r2SCAN predicts that Zr4PtSi4 (C2/m) has an E_form of -1.03 eV/atom.

r2SCAN+U predicts that NiSc2O5 (C2/m) has a ρ_calc of 4.47 g/cm^3 and a decomposition energy (negative if stable) of 42 meV atom⁻¹.

r2SCAN predicts that In1 O5 Rh1 Ti1 (P1) has a total magnetic moment per atom of 0.00 Bohr magnetons per atom.

r2SCAN+rVV10 gives Co1 Sb2 Ti1 Zn1 (I4/mmm) a ρ_calc of 6.97 g/cm^3, a decomposition energy (negative if stable) of 260 meV atom⁻¹, a crystal binding energy relative to isolated atoms of 3.60 eV/atom and a density of states at the Fermi level of 0.39 per eV per atom.